Computed values

formula; space group; system; functional; result
L12 Ru₃Nb; -; neutral interstitial H atom, 32-atom cell, Ru-rich; PBE; formation energy -0.24 eV
LiNa₄F₅; R3̄m; neutral Li on the Na site (site 2 of 2), 30-atom cell; PBEsol; "mean outward shift of the defect site's first shell of neighbours -0.157 Å; largest shift of a host atom 0.206 Å"